Computed values

When a Mg3MnNi8(01-15) slab (R3m) is calculated with DFT-r2SCAN, the surface energy γ is 1.9 J/m2.